[PBEsol on HSE06 geometries] ordered Hf0.5Zr0.5O2 (Pc), native O interstitial, polar orthorhombic phase, Hf and Zr in alternate (001) planes, charge +1, spin 1/2, about C1 symmetry, nucleus: Zr with 7 O at 2.03 to 2.28 Å, 4.57 Å from the atom with the most spin (remark: this charge is never the stable one; the isotropic part lacks core polarization): axial ⁹¹Zr hyperfine coupling b (A∥ = a + 2b) = -1.04 MHz
[r²SCAN on HSE06 geometries] monoclinic zirconium dioxide (P2_1/c), C substitutional on O, charge +2, spin 1, on the O site with 3 Zr at a mean 2.09 Å, about C1 symmetry, nucleus: Zr with 6 O at 2.09 to 2.26 Å and 1 C at 2.37 Å, 2.37 Å from the atom with the most spin (remark: this charge is never the stable one; the ground state is unsure; the isotropic part lacks core polarization; in a test radical the isotropic part was over 25% off the all-electron value): axial ⁹¹Zr hyperfine coupling b (A∥ = a + 2b) = -6.18 MHz
[HSE06] zircon-type ZrSiO4, vacancy on the Si sublattice, charge -3, spin 1/2, about Cs symmetry, nucleus: Zr with 8 O at 2.06 to 2.27 Å, 2.06 Å from the atom with the most spin (remark: this charge is never the stable one; the isotropic part lacks core polarization): axial ⁹¹Zr hyperfine coupling b (A∥ = a + 2b) = -2.88 MHz